orthorhombic InScS<sub>3</sub> (Cmc2<sub>1</sub>, orthorhombic) / optB86b-vdW / mean atomic volume: 23.2 Å³ per atom
orthorhombic Co<sub>3</sub>Y<sub>2</sub>Ge<sub>5</sub> (Ibam, orthorhombic) / DFT-r2SCAN / magnetic moment: 0.09 Bohr magnetons per atom
Mn<sub>2</sub>Er<sub>2</sub>O<sub>7</sub> pyrochlore / two-component LDA / positron lifetime in the defect-free lattice: 134.4 ps
orthorhombic Lu<sub>2</sub>CaO<sub>4</sub> (Pnma, orthorhombic) / DFT-r2SCAN / theoretical density: 8.15 g/cc / E<sub>compound</sub> − E<sub>competing</sub> phases: 35 meV atom⁻¹ / cohesive energy E<sub>c</sub>: 6.76 eV atom⁻¹ [experiment: density = 8.09 g/cm³ (CaFe2O4 type, single crystal, X-ray diffraction)]
Mg4HgSe5 (P3m1) / DD-RSH-CAM with spin-orbit coupling / theoretical band gap: 2.13 eV
wurtzite AlN (P6<sub>3</sub>mc, hexagonal) / evGW0 / theoretical band gap: 6.60 eV [experiment: band gap = 6.28 eV (wurtzite, 300 K)]
monoclinic Cu<sub>31</sub>Ba<sub>16</sub>LiO<sub>32</sub> (C2/m, monoclinic), (010) facet / DFT-r2SCAN / surface energy per unit area: 0.67 J/m²
YZr4N4 (C2/m), (31-2) surface / the study of adsorption in HSE06+D4 (starting from r2SCAN's structures) / adsorption energy of hydrogen from HSE06 with the D4 dispersion correction: -0.87 eV / adsorption energy of chlorine from HSE06 with the D4 dispersion correction: -2.73 eV / ΔE_H* − ΔE_Cl* at the HSE06-D4 level: 1.86 eV